{"compound": "regular Si-Si bond with added F near the interface of nitrided SiO2 on Si(001)", "system": "1.2 Å deep in Si, measured from interface 1", "method": "r2SCAN", "remark": "one site in one model; a metastable level in HSE06; the defect moves or rebonds away from this site; the same calculation in HSE06 missed its lab check", "transition level above valence band of Si (+1/0) [eV]": 0.58, "transition level above valence band of Si (0/-1) [eV]": 0.62}